First-principles data

tetragonal YLu3Co4C4 [I-42m, No. 121] by DFT (PBEsol) -> E_mix (ref. YCoC and LuCoC, both P42/mmc) 1.100 meV atom⁻¹, Voigt-Reuss-Hill Poisson ratio ν_VRH 0.309, polycrystalline longitudinal sound velocity 5.286 km s⁻¹, polycrystalline transverse sound velocity 2.778 km s⁻¹, Debye temperature ΘD from the average sound velocity 384.4 K
orthorhombic YLuCo2C2 [Fmmm, No. 69] by DFT (PBEsol) -> E_mix (ref. YCoC and LuCoC, both P42/mmc) 4.363 meV atom⁻¹, Voigt-Reuss-Hill Poisson ratio ν_VRH 0.312, polycrystalline longitudinal sound velocity 5.546 km s⁻¹, polycrystalline transverse sound velocity 2.898 km s⁻¹, Debye temperature ΘD from the average sound velocity 398.9 K